DFT results

According to PET-MAD-S 1.6 (machine-learned potential), WMo4As4P (space group Cm) (+2.4% biaxial strain in the (001) plane) has a volume per atom of 16.4 Å³ per atom.
According to PET-OMat-S (machine-learned potential), MnCo7 (space group P4/mmm) has a shear modulus (VRH average) of 81.52 GPa, a Hill-averaged Young's modulus of 199.0 GPa, an elastic stiffness constant C11 of 179.7 GPa, an elastic stiffness constant C12 of 97.53 GPa, an elastic stiffness constant C13 of 85.06 GPa and an elastic stiffness constant C33 of 175.1 GPa.
According to MACE-MPA-0 (machine-learned potential), monoclinic SnGe2SiO8 (space group C2/m, No. 12) ((001)-plane biaxial strain: +1.5%) has an E(ε) − E(0) of 5.194 meV per atom and an average in-plane stress (tensile positive) of 5.519 GPa.
According to PET-MAD-S 1.6 (machine-learned potential), orthorhombic ordered HfSe0.5S0.5 (space group Imm2, No. 44) (remark: without LO-TO splitting) has a maximum zone-center phonon frequency (no LO-TO splitting) of 296 1/cm.
At the PBE+D3(BJ) level, trigonal Al4TeSeS2 (space group P3m1, No. 156) shows an incompressibility of 31 GPa.
At the B3LYP level, Si7Ge (space group P-43m) shows a calculated smallest direct gap of 1.587 eV.
At the optB88-vdW level, 1T-PtTe2 (remark: doubtful) shows a Fermi-surface average of v_F of 5.151 10⁵ m/s.
At the PBE level, α-AlH3 (uniaxially strained by +2% along [0001], zero transverse strain) shows an electron band mass of 0.30 m_0.